Calculated properties

Q: What does transition-state theory with Eckart tunneling on PBE0-D3(BJ)//ωB97X-D3(BJ) give for Nb(N(CH$_{3}$)$_{2}$)5 + Al(CH$_{3}$)$_{3}$ → Nb(N(CH$_{3}$)$_{2}$)4(CH$_{3}$) + Al(N(CH$_{3}$)$_{2}$)(CH$_{3}$)$_{2}$ (gas phase) (remark: not checked against measurements; overstated, as the saddle lies below the reactants)?
A: The log10 of the bimolecular rate constant in cm³/(molecule·s) at 100 °C (high-pressure limit) is -16.7, the log10 of the bimolecular rate constant in cm³/(molecule·s) at 200 °C (high-pressure limit) is -16.9, the log10 of the bimolecular rate constant in cm³/(molecule·s) at 300 °C (high-pressure limit) is -17.0 and the log10 of the bimolecular rate constant in cm³/(molecule·s) at 400 °C (high-pressure limit) is -17.1.

Q: What does transition-state theory with Eckart tunneling on CCSD(T)//ωB97X-D3(BJ) give for the protolytic elimination of HBr from TiBr$_{2}$I$_{2}$ + HI to form TiBrI$_{3}$ in the gas phase (remark: the same calculation in ωB97M-V missed its lab check on rates; its basis overbinds saddles with such heavy atoms, so the barrier is probably too low)?
A: The log10 of the bimolecular rate constant in cm³/(molecule·s) at 100 °C (high-pressure limit) is -22.2, the log10 of the bimolecular rate constant in cm³/(molecule·s) at 200 °C (high-pressure limit) is -20.2, the log10 of the bimolecular rate constant in cm³/(molecule·s) at 300 °C (high-pressure limit) is -18.9 and the log10 of the bimolecular rate constant in cm³/(molecule·s) at 400 °C (high-pressure limit) is -18.0.

Task: estimate the transition-state theory with Eckart tunneling on PBE0-D3(BJ)//ωB97X-D3(BJ) result for the vapor-phase ligand metathesis of RuH$_{3}$(O)F with SiH$_{4}$ giving RuH$_{4}$(O) and SiH$_{3}$F (remark: not checked against measurements; a species has a lower, rearranged form).
Answer: log10 of the bimolecular rate constant in cm³/(molecule·s) at 100 °C (high-pressure limit) -15.3, log10 of the bimolecular rate constant in cm³/(molecule·s) at 200 °C (high-pressure limit) -14.9, log10 of the bimolecular rate constant in cm³/(molecule·s) at 300 °C (high-pressure limit) -14.5 and log10 of the bimolecular rate constant in cm³/(molecule·s) at 400 °C (high-pressure limit) -14.3

Q: What does transition-state theory with Eckart tunneling on PBE0-D3(BJ)//ωB97X-D3(BJ) give for the ligand-exchange reaction SiH$_{3}$N(CH$_{3}$)$_{2}$(g) + Ga(CH$_{3}$)$_{3}$(g) → SiH$_{2}$(CH$_{3}$)(N(CH$_{3}$)$_{2}$)(g) + GaH(CH$_{3}$)$_{2}$(g) (remark: not checked against measurements)?
A: The log10 of the bimolecular rate constant in cm³/(molecule·s) at 100 °C (high-pressure limit) is -25.4, the log10 of the bimolecular rate constant in cm³/(molecule·s) at 200 °C (high-pressure limit) is -23.4, the log10 of the bimolecular rate constant in cm³/(molecule·s) at 300 °C (high-pressure limit) is -22.1 and the log10 of the bimolecular rate constant in cm³/(molecule·s) at 400 °C (high-pressure limit) is -21.1.

Q: What does transition-state theory with Eckart tunneling on r²SCAN-D4//ωB97X-D3(BJ) give for the gas-phase conversion of NbBr$_{5}$ to Nb(SiCl$_{3}$)Br$_{4}$ via silylation by SiHCl$_{3}$ with release of HBr (remark: not checked against measurements)?
A: The log10 of the bimolecular rate constant in cm³/(molecule·s) at 100 °C (high-pressure limit) is -32.5, the log10 of the bimolecular rate constant in cm³/(molecule·s) at 200 °C (high-pressure limit) is -29.0, the log10 of the bimolecular rate constant in cm³/(molecule·s) at 300 °C (high-pressure limit) is -26.7 and the log10 of the bimolecular rate constant in cm³/(molecule·s) at 400 °C (high-pressure limit) is -25.0.

Task: estimate the transition-state theory with Eckart tunneling on PW6B95-D3(BJ)//ωB97X-D3(BJ) result for the gas-phase protolysis HfF4 + CH3C(O)OH → Hf(CH3C(O)O)F3 + HF (remark: the same calculation in ωB97M-V missed its lab check on rates; overstated, as the saddle lies below the reactants).
Answer: log10 of the bimolecular rate constant in cm³/(molecule·s) at 100 °C (high-pressure limit) -11.6, log10 of the bimolecular rate constant in cm³/(molecule·s) at 200 °C (high-pressure limit) -12.2, log10 of the bimolecular rate constant in cm³/(molecule·s) at 300 °C (high-pressure limit) -12.6 and log10 of the bimolecular rate constant in cm³/(molecule·s) at 400 °C (high-pressure limit) -12.8

Q: What does transition-state theory with Eckart tunneling on r²SCAN-D4//ωB97X-D3(BJ) give for the protolytic elimination of HF from Nb(OH)F4 + H2O to form Nb(OH)2F3 in the gas phase (remark: the same calculation in ωB97M-V missed its lab check on rates)?
A: The log10 of the bimolecular rate constant in cm³/(molecule·s) at 100 °C (high-pressure limit) is -14.6, the log10 of the bimolecular rate constant in cm³/(molecule·s) at 200 °C (high-pressure limit) is -14.1, the log10 of the bimolecular rate constant in cm³/(molecule·s) at 300 °C (high-pressure limit) is -13.9 and the log10 of the bimolecular rate constant in cm³/(molecule·s) at 400 °C (high-pressure limit) is -13.8.

Task: estimate the transition-state theory with Eckart tunneling on ωB97M-V//ωB97X-D3(BJ) result for the reaction CpNi(NO)(g) + N$_{2}$H$_{4}$(g) → Ni(NH$_{2}$NH)(NO)(g) + C5H6(g) (remark: this method missed its lab check on rates; spin-contaminated).
Answer: log10 of the bimolecular rate constant in cm³/(molecule·s) at 100 °C (high-pressure limit) -32.9, log10 of the bimolecular rate constant in cm³/(molecule·s) at 200 °C (high-pressure limit) -28.7, log10 of the bimolecular rate constant in cm³/(molecule·s) at 300 °C (high-pressure limit) -25.9 and log10 of the bimolecular rate constant in cm³/(molecule·s) at 400 °C (high-pressure limit) -23.9

Q: What does transition-state theory with Eckart tunneling on r²SCAN-D4//ωB97X-D3(BJ) give for the gas-phase abstraction Cu(P(CH3)3)Cp + OH → Cu(P(CH2)(CH3)2)Cp + H2O (remark: not checked against measurements; in ωB97M-V at 300 °C it's limited by collisions, so only an upper bound; overstated, as the saddle lies below the reactants)?
A: The log10 of the bimolecular rate constant in cm³/(molecule·s) at 100 °C (high-pressure limit) is -9.3, the log10 of the bimolecular rate constant in cm³/(molecule·s) at 200 °C (high-pressure limit) is -9.2, the log10 of the bimolecular rate constant in cm³/(molecule·s) at 300 °C (high-pressure limit) is -9.2 and the log10 of the bimolecular rate constant in cm³/(molecule·s) at 400 °C (high-pressure limit) is -9.1.

Q: What does transition-state theory with Eckart tunneling on PW6B95-D3(BJ)//ωB97X-D3(BJ) give for the gas-phase conversion of Al(CH$_{3}$)$_{2}$Cl to Al(SiCl$_{3}$)(CH$_{3}$)Cl via silylation by Si$_{2}$Cl$_{6}$ with release of SiCl$_{3}$CH$_{3}$ (remark: not checked against measurements)?
A: The log10 of the bimolecular rate constant in cm³/(molecule·s) at 100 °C (high-pressure limit) is -29.8, the log10 of the bimolecular rate constant in cm³/(molecule·s) at 200 °C (high-pressure limit) is -26.9, the log10 of the bimolecular rate constant in cm³/(molecule·s) at 300 °C (high-pressure limit) is -25.0 and the log10 of the bimolecular rate constant in cm³/(molecule·s) at 400 °C (high-pressure limit) is -23.6.

Task: estimate the transition-state theory with Eckart tunneling on PW6B95-D3(BJ)//ωB97X-D3(BJ) result for the addition reaction MoO$_{2}$Br$_{2}$ + HCOOH → MoO(HCOO)(OH)Br$_{2}$ in the gas phase (remark: not checked against measurements; may be far slower at low pressure).
Answer: log10 of the bimolecular rate constant in cm³/(molecule·s) at 100 °C (high-pressure limit) -17.7, log10 of the bimolecular rate constant in cm³/(molecule·s) at 200 °C (high-pressure limit) -17.2, log10 of the bimolecular rate constant in cm³/(molecule·s) at 300 °C (high-pressure limit) -16.8 and log10 of the bimolecular rate constant in cm³/(molecule·s) at 400 °C (high-pressure limit) -16.4

Task: estimate the transition-state theory with Eckart tunneling on PW6B95-D3(BJ)//ωB97X-D3(BJ) result for the gas-phase protolysis SnClI3 + HI → SnI4 + HCl (remark: the same calculation in ωB97M-V missed its lab check on rates).
Answer: log10 of the bimolecular rate constant in cm³/(molecule·s) at 100 °C (high-pressure limit) -23.8, log10 of the bimolecular rate constant in cm³/(molecule·s) at 200 °C (high-pressure limit) -21.6, log10 of the bimolecular rate constant in cm³/(molecule·s) at 300 °C (high-pressure limit) -20.2 and log10 of the bimolecular rate constant in cm³/(molecule·s) at 400 °C (high-pressure limit) -19.1

Q: What does transition-state theory with Eckart tunneling on PBE0-D3(BJ)//ωB97X-D3(BJ) give for the gas-phase protolysis SiHCl2OCH3 + CH3OH → SiCl2(OCH3)2 + H2 (remark: the same calculation in ωB97M-V missed its lab check on rates)?
A: The log10 of the bimolecular rate constant in cm³/(molecule·s) at 100 °C (high-pressure limit) is -29.8, the log10 of the bimolecular rate constant in cm³/(molecule·s) at 200 °C (high-pressure limit) is -26.8, the log10 of the bimolecular rate constant in cm³/(molecule·s) at 300 °C (high-pressure limit) is -24.7 and the log10 of the bimolecular rate constant in cm³/(molecule·s) at 400 °C (high-pressure limit) is -23.2.

Q: What does transition-state theory with Eckart tunneling on r²SCAN-D4//ωB97X-D3(BJ) give for the vapor-phase ligand metathesis of GeH(CH$_{2}$CH$_{3}$)$_{3}$ with Zn(C$_{2}$H$_{5}$)$_{2}$ giving Ge(CH$_{2}$CH$_{3}$)$_{4}$ and ZnH(C$_{2}$H$_{5}$) (remark: not checked against measurements)?
A: The log10 of the bimolecular rate constant in cm³/(molecule·s) at 100 °C (high-pressure limit) is -33.8, the log10 of the bimolecular rate constant in cm³/(molecule·s) at 200 °C (high-pressure limit) is -30.1, the log10 of the bimolecular rate constant in cm³/(molecule·s) at 300 °C (high-pressure limit) is -27.6 and the log10 of the bimolecular rate constant in cm³/(molecule·s) at 400 °C (high-pressure limit) is -25.9.

Q: What does transition-state theory with Eckart tunneling on ωB97M-V//ωB97X-D3(BJ) give for the gas-phase ligand exchange Sc(Me-amd)Cp2 + SiH2Cl2 → ScCp2Cl + SiH2ClN(C(CH3)(NCH3))(CH3) (Me-amd: N,N'-dimethylacetamidinate) (remark: not checked against measurements)?
A: The log10 of the bimolecular rate constant in cm³/(molecule·s) at 100 °C (high-pressure limit) is -19.9, the log10 of the bimolecular rate constant in cm³/(molecule·s) at 200 °C (high-pressure limit) is -19.4, the log10 of the bimolecular rate constant in cm³/(molecule·s) at 300 °C (high-pressure limit) is -19.0 and the log10 of the bimolecular rate constant in cm³/(molecule·s) at 400 °C (high-pressure limit) is -18.8.

Q: What does transition-state theory with Eckart tunneling on PW6B95-D3(BJ)//ωB97X-D3(BJ) give for the vapor-phase ligand metathesis of SiHCl$_{2}$CH$_{3}$ with Al(CH$_{3}$)$_{3}$ giving SiHCl(CH$_{3}$)$_{2}$ and Al(CH$_{3}$)$_{2}$Cl (remark: not checked against measurements)?
A: The log10 of the bimolecular rate constant in cm³/(molecule·s) at 100 °C (high-pressure limit) is -24.7, the log10 of the bimolecular rate constant in cm³/(molecule·s) at 200 °C (high-pressure limit) is -22.8, the log10 of the bimolecular rate constant in cm³/(molecule·s) at 300 °C (high-pressure limit) is -21.5 and the log10 of the bimolecular rate constant in cm³/(molecule·s) at 400 °C (high-pressure limit) is -20.5.

Q: What does transition-state theory with Eckart tunneling on PW6B95-D3(BJ)//ωB97X-D3(BJ) give for the gas-phase abstraction pathway from RuCl4 + CH3 to RuCl3 + CH3Cl (remark: not checked against measurements; a ground state's spin is unsure; needs a change of spin, so may be far slower; another path, which needs no crossing of spins, may set the rate; overstated, as the saddle lies below the reactants)?
A: The lg(k/cm³ molecule⁻¹ s⁻¹) for reaction on the quartet spin surface at 100 °C and p → ∞ is -9.2, the lg(k/cm³ molecule⁻¹ s⁻¹) for reaction on the quartet spin surface at 200 °C and p → ∞ is -9.2, the lg(k/cm³ molecule⁻¹ s⁻¹) for reaction on the quartet spin surface at 300 °C and p → ∞ is -9.4 and the lg(k/cm³ molecule⁻¹ s⁻¹) for reaction on the quartet spin surface at 400 °C and p → ∞ is -9.6.

Task: estimate the transition-state theory with Eckart tunneling on ωB97M-V//ωB97X-D3(BJ) result for the gas-phase oxidative addition NbCp(CO)3 + SiH2Cl2 → NbH(SiHCl2)Cp(CO)3 (remark: this method missed its lab check on rates; in ωB97M-V at 300 °C it's limited by collisions, so only an upper bound; overstated, as the saddle lies below the reactants; may be far slower at low pressure).
Answer: log10 of the bimolecular rate constant in cm³/(molecule·s) at 100 °C (high-pressure limit) -9.6, log10 of the bimolecular rate constant in cm³/(molecule·s) at 200 °C (high-pressure limit) -9.5, log10 of the bimolecular rate constant in cm³/(molecule·s) at 300 °C (high-pressure limit) -9.5 and log10 of the bimolecular rate constant in cm³/(molecule·s) at 400 °C (high-pressure limit) -9.5

Task: estimate the transition-state theory with Eckart tunneling on PW6B95-D3(BJ)//ωB97X-D3(BJ) result for the gas-phase oxidative addition Rh(hfac)(CO)2 + SiH2Cl2 → RhH(SiHCl2)(hfac)(CO)2 (hfac: hexafluoroacetylacetonate) (remark: the same calculation in ωB97M-V missed its lab check on rates; may be far slower at low pressure).
Answer: log10 of the bimolecular rate constant in cm³/(molecule·s) at 100 °C (high-pressure limit) -22.7, log10 of the bimolecular rate constant in cm³/(molecule·s) at 200 °C (high-pressure limit) -21.2, log10 of the bimolecular rate constant in cm³/(molecule·s) at 300 °C (high-pressure limit) -20.1 and log10 of the bimolecular rate constant in cm³/(molecule·s) at 400 °C (high-pressure limit) -19.4

Q: What does transition-state theory with Eckart tunneling on PBE0-D3(BJ)//ωB97X-D3(BJ) give for the gas-phase protolysis Ir(acac)(CO)2 + CH3SH → Ir(CH3S)(CO)2 + Hacac (Hacac: acetylacetone (enol), acac: acetylacetonate) (remark: the same calculation in ωB97M-V missed its lab check on rates; in ωB97M-V at 300 °C it's limited by the products' separation, so only an upper bound; part of the path wasn't followed, so the barrier may be higher)?
A: The log10 of the bimolecular rate constant in cm³/(molecule·s) at 100 °C (high-pressure limit) is -20.9, the log10 of the bimolecular rate constant in cm³/(molecule·s) at 200 °C (high-pressure limit) is -18.2, the log10 of the bimolecular rate constant in cm³/(molecule·s) at 300 °C (high-pressure limit) is -16.5 and the log10 of the bimolecular rate constant in cm³/(molecule·s) at 400 °C (high-pressure limit) is -15.7.

Q: What does transition-state theory with Eckart tunneling on r²SCAN-D4//ωB97X-D3(BJ) give for the vapor-phase conversion of Ti(CH3)Cl3 and AlCl3 into TiCl4 and Al(CH3)Cl2 by exchange of ligands (remark: not checked against measurements; overstated, as the saddle lies below the reactants)?
A: The log10 of the bimolecular rate constant in cm³/(molecule·s) at 100 °C (high-pressure limit) is -14.9, the log10 of the bimolecular rate constant in cm³/(molecule·s) at 200 °C (high-pressure limit) is -14.9, the log10 of the bimolecular rate constant in cm³/(molecule·s) at 300 °C (high-pressure limit) is -14.9 and the log10 of the bimolecular rate constant in cm³/(molecule·s) at 400 °C (high-pressure limit) is -14.9.

Q: What does transition-state theory with Eckart tunneling on r²SCAN-D4//ωB97X-D3(BJ) give for the vapor-phase ligand metathesis of GeCl$_{3}$CH$_{3}$ with Al(CH$_{3}$)$_{3}$ giving GeCl$_{2}$(CH$_{3}$)$_{2}$ and Al(CH$_{3}$)$_{2}$Cl (remark: not checked against measurements)?
A: The log10 of the bimolecular rate constant in cm³/(molecule·s) at 100 °C (high-pressure limit) is -22.6, the log10 of the bimolecular rate constant in cm³/(molecule·s) at 200 °C (high-pressure limit) is -21.1, the log10 of the bimolecular rate constant in cm³/(molecule·s) at 300 °C (high-pressure limit) is -20.1 and the log10 of the bimolecular rate constant in cm³/(molecule·s) at 400 °C (high-pressure limit) is -19.4.

Task: estimate the transition-state theory with Eckart tunneling on PBE0-D3(BJ)//ωB97X-D3(BJ) result for the abstraction Ti(CH$_{3}$)Cl$_{3}$(g) + SiCl$_{3}$(g) → Ti(CH$_{3}$)Cl$_{2}$(g) + SiCl$_{4}$(g) (remark: not checked against measurements).
Answer: log10 of the bimolecular rate constant in cm³/(molecule·s) at 100 °C (high-pressure limit) -15.6, log10 of the bimolecular rate constant in cm³/(molecule·s) at 200 °C (high-pressure limit) -15.6, log10 of the bimolecular rate constant in cm³/(molecule·s) at 300 °C (high-pressure limit) -15.6 and log10 of the bimolecular rate constant in cm³/(molecule·s) at 400 °C (high-pressure limit) -15.6

Q: What does transition-state theory with Eckart tunneling on PBE0-D3(BJ)//ωB97X-D3(BJ) give for the gas-phase reaction CoCp(CO) + Si(OOH)(OSiH3)3 → CoH(OOSi(OSiH3)3)Cp(CO) (second reactant: a molecular model of a hydroperoxide; surface modeled: silica) (remark: not checked against measurements; needs a change of spin, so may be far slower)?
A: The log₁₀ k$_{∞}$ at 100 °C (singlet PES, k$_{∞}$ in cm³ molec⁻¹ s⁻¹) is -27.6, the log₁₀ k$_{∞}$ at 200 °C (singlet PES, k$_{∞}$ in cm³ molec⁻¹ s⁻¹) is -25.7, the log₁₀ k$_{∞}$ at 300 °C (singlet PES, k$_{∞}$ in cm³ molec⁻¹ s⁻¹) is -24.3 and the log₁₀ k$_{∞}$ at 400 °C (singlet PES, k$_{∞}$ in cm³ molec⁻¹ s⁻¹) is -23.4.

Q: What does transition-state theory with Eckart tunneling on PW6B95-D3(BJ)//ωB97X-D3(BJ) give for the gas-phase ligand exchange WH3Br2 + SiH4 → WH4Br + SiH3Br (remark: not checked against measurements; strong spin-orbit coupling is left out)?
A: The log10 of the bimolecular rate constant in cm³/(molecule·s) at 100 °C (high-pressure limit) is -21.4, the log10 of the bimolecular rate constant in cm³/(molecule·s) at 200 °C (high-pressure limit) is -19.7, the log10 of the bimolecular rate constant in cm³/(molecule·s) at 300 °C (high-pressure limit) is -18.6 and the log10 of the bimolecular rate constant in cm³/(molecule·s) at 400 °C (high-pressure limit) is -17.8.

Task: estimate the transition-state theory with Eckart tunneling on r²SCAN-D4//ωB97X-D3(BJ) result for the protolytic elimination of CH$_{4}$ from SiF$_{3}$CH$_{3}$ + HF to form SiF$_{4}$ in the gas phase (remark: the same calculation in ωB97M-V missed its lab check on rates).
Answer: log10 of the bimolecular rate constant in cm³/(molecule·s) at 100 °C (high-pressure limit) -31.0, log10 of the bimolecular rate constant in cm³/(molecule·s) at 200 °C (high-pressure limit) -27.4, log10 of the bimolecular rate constant in cm³/(molecule·s) at 300 °C (high-pressure limit) -24.9 and log10 of the bimolecular rate constant in cm³/(molecule·s) at 400 °C (high-pressure limit) -23.2

Task: estimate the transition-state theory with Eckart tunneling on r²SCAN-D4//ωB97X-D3(BJ) result for the gas-phase protolysis Rh(EtCp)(chd) + HBr → Rh(chd)Br + EtCpH (EtCpH: 1-ethylcyclopentadiene, chd: 1,3-cyclohexadiene) (remark: the same calculation in ωB97M-V missed its lab check on rates).
Answer: log10 of the bimolecular rate constant in cm³/(molecule·s) at 100 °C (high-pressure limit) -19.6, log10 of the bimolecular rate constant in cm³/(molecule·s) at 200 °C (high-pressure limit) -18.4, log10 of the bimolecular rate constant in cm³/(molecule·s) at 300 °C (high-pressure limit) -17.6 and log10 of the bimolecular rate constant in cm³/(molecule·s) at 400 °C (high-pressure limit) -17.0

Q: What does transition-state theory with Eckart tunneling on ωB97M-V//ωB97X-D3(BJ) give for the gas-phase protolysis Pt(CH2CHCH2)2 + CH3CH2OH → Pt(CH2CHCH2)(CH3CH2O) + CH3CHCH2 (remark: this method missed its lab check on rates)?
A: The log10 of the bimolecular rate constant in cm³/(molecule·s) at 100 °C (high-pressure limit) is -23.6, the log10 of the bimolecular rate constant in cm³/(molecule·s) at 200 °C (high-pressure limit) is -21.7, the log10 of the bimolecular rate constant in cm³/(molecule·s) at 300 °C (high-pressure limit) is -20.5 and the log10 of the bimolecular rate constant in cm³/(molecule·s) at 400 °C (high-pressure limit) is -19.6.

Q: What does transition-state theory with Eckart tunneling on PW6B95-D3(BJ)//ωB97X-D3(BJ) give for the addition reaction MoO$_{2}$Br$_{2}$ + H$_{2}$S → MoO(OH)(SH)Br$_{2}$ in the gas phase (remark: not checked against measurements; may be far slower at low pressure)?
A: The log10 of the bimolecular rate constant in cm³/(molecule·s) at 100 °C (high-pressure limit) is -25.0, the log10 of the bimolecular rate constant in cm³/(molecule·s) at 200 °C (high-pressure limit) is -22.8, the log10 of the bimolecular rate constant in cm³/(molecule·s) at 300 °C (high-pressure limit) is -21.2 and the log10 of the bimolecular rate constant in cm³/(molecule·s) at 400 °C (high-pressure limit) is -20.0.

Q: What does transition-state theory with Eckart tunneling on PBE0-D3(BJ)//ωB97X-D3(BJ) give for the gas-phase protolysis Pt(CH3)3Cp + CH3SH → Pt(CH3S)(CH3)2Cp + CH4 (remark: the same calculation in ωB97M-V missed its lab check on rates)?
A: The log10 of the bimolecular rate constant in cm³/(molecule·s) at 100 °C (high-pressure limit) is -31.4, the log10 of the bimolecular rate constant in cm³/(molecule·s) at 200 °C (high-pressure limit) is -27.9, the log10 of the bimolecular rate constant in cm³/(molecule·s) at 300 °C (high-pressure limit) is -25.7 and the log10 of the bimolecular rate constant in cm³/(molecule·s) at 400 °C (high-pressure limit) is -24.0.

Task: estimate the transition-state theory with Eckart tunneling on CCSD(T)//ωB97X-D3(BJ) result for the gas-phase protolysis Mo(OH)2F4 + H2O → Mo(OH)3F3 + HF (remark: the same calculation in ωB97M-V missed its lab check on rates; its basis overbinds saddles with such heavy atoms, so the barrier is probably too low).
Answer: log10 of the bimolecular rate constant in cm³/(molecule·s) at 100 °C (high-pressure limit) -20.3, log10 of the bimolecular rate constant in cm³/(molecule·s) at 200 °C (high-pressure limit) -19.0, log10 of the bimolecular rate constant in cm³/(molecule·s) at 300 °C (high-pressure limit) -18.2 and log10 of the bimolecular rate constant in cm³/(molecule·s) at 400 °C (high-pressure limit) -17.6

Task: estimate the transition-state theory with Eckart tunneling on PBE0-D3(BJ)//ωB97X-D3(BJ) result for the gas-phase abstraction Al(C2H5)3 + O → Al(C2H4)(C2H5)2 + OH (remark: in ωB97M-V at 300 °C it's limited by collisions, so only an upper bound; overstated, as the saddle lies below the reactants; the pair may be trapped as a complex).
Answer: log10 of the bimolecular rate constant in cm³/(molecule·s) at 100 °C (high-pressure limit) -9.2, log10 of the bimolecular rate constant in cm³/(molecule·s) at 200 °C (high-pressure limit) -9.2, log10 of the bimolecular rate constant in cm³/(molecule·s) at 300 °C (high-pressure limit) -9.1 and log10 of the bimolecular rate constant in cm³/(molecule·s) at 400 °C (high-pressure limit) -9.1